Calculated properties

gas-phase dissociation Ru(dmbd)(CO)2 → Ru(CO)2 + dmbd, dmbd: 2,3-dimethylbutadiene | B2GP-PLYP-D3(BJ)//ωB97X-D3(BJ) (remark: not checked against measurements) | bond dissociation energy at 0 K 2.93 eV
an isolated pair of neutral Ni and Pb atoms, lowest electronic state found, head-on collision, by centre-of-mass energy | scalar-relativistic CCSD(T) (remark: not checked against measurements; lacks spin-orbit coupling, which matters here; less sure, as one determinant describes the pair poorly) | distance of closest approach (at 30 eV) 1.408 Å | distance of closest approach (at 100 eV) 1.144 Å